According to HSE06, an O vacancy with added 2 F near the interface of amorphous SiO2 on amorphous InGaZnO4 (0.8 Å into the amorphous InGaZnO4 from interface 1) (remark: one site in one model; a lower structure may be missing; includes a wider rearrangement of the stack; not checked against measurements) has an E_bind(2 F) referenced to free atoms, positive for binding, q = +2 for both initial and final states of 6.37 eV and a total energy gain from adding 2 free F atoms, with the Fermi level at the top of the valence band of amorphous InGaZnO4 of 6.37 eV. At the HSE06 level, V_O with 2 added F near the a-HfO2/a-InGa3Zn2O8 interface (0.1 Å into the amorphous HfO2 from interface 2) (remark: one site in one model; the defect moves or rebonds away from this site; a lower structure may be missing; includes a wider rearrangement of the stack; not checked against measurements) shows an E_bind(2 F) referenced to free atoms, positive for binding, q = +2 for both initial and final states of 5.03 eV and a total energy gain from adding 2 free F atoms, with the Fermi level at the top of the valence band of amorphous InGa3Zn2O8 of 5.03 eV.